Calculated properties

HSE predicts that VAgLiKTe$_4$ in I$\bar{4}$, No. 82 has a theoretical minimum direct band gap of 0.670 eV and a harmonic mean of the directional hole effective masses of 0.379 m0.

r²SCAN predicts that LaCsSeTe in R3m, No. 160 has a cell length a of 4.616 Å, a c of 26.01 Å, a calculated density of 4.964 g/cm³ and a mean NN distance of 3.272 Å.

GGA-PBEsol predicts that GaCoIrSc in F$\bar{4}$3m, No. 216 has an average DOS within approximately ±0.2 eV of the Fermi level of 0.264 states/eV per atom, an average Fermi velocity of 3.206 10⁵ m/s, an arithmetic mean of the Voigt and Reuss shear moduli of 86.40 GPa, a VRH Young's modulus of 224.8 GPa, a single-crystal elastic constant C11 of 280.1 GPa and a single-crystal elastic constant C12 of 142.3 GPa.

AM05 predicts that AuAgCs$_3$I in I4/mmm, No. 139 has a formation energy from the elements of -0.64 eV per atom.

G0W0+BSE gives LiRbGeF$_6$ in P312, No. 149 a binding energy E$_b$ of the lowest-energy direct exciton of 3.180 eV, a lowest bright exciton energy of 8.629 eV and a BSE refractive index at 589 nm of 1.389.

BEEF-vdW gives Ru$_3$WSi$_4$ in R3, No. 146 a volume per atom of 13.6 Å^3/atom.

rVV10 predicts that ZrHfS$_3$Te in P3m1, No. 156 (-0.75% biaxial strain in the (0001) plane) has an average DOS within approximately ±0.2 eV of the Fermi level of 0.255 states/eV per atom, a ΔE vs. the undeformed cell of 1.098 meV per atom and an average of the two in-plane principal stresses (tension taken as positive) of -0.887 GPa.

optB86b-vdW predicts that Si$_2$CGe in Pmm2, No. 25 (-2.25% uniaxial strain along [010]) has a volume per atom of 15.5 Å^3/atom.

GGA-PBEsol gives TlLiCl$_2$ in Cmcm, No. 63 (+1.5% biaxial strain in the (010) plane) a ΔE vs. the undeformed cell of 0.876 meV per atom and an average of the two in-plane principal stresses (tension taken as positive) of 0.373 GPa.

GGA-PBEsol predicts that Ga$_5$BSb$_6$ in Pmm2, No. 25 has a volume per atom of 26.5 Å^3/atom.

LDA predicts that CaGa$_2$Se$_4$ (calcium selenogallate) in I422, No. 97 has a formation energy from the elements of -0.97 eV per atom.

MVS gives AgAlS$_2$ (silver aluminum sulfide) in P3m1, No. 156 (-1.5% biaxial strain in the (0001) plane) a theoretical electronic band gap of 2.61 eV. Experimentally, unstrained AgAlS2 (chalcopyrite, I-42d) has a band gap of 3.13 eV.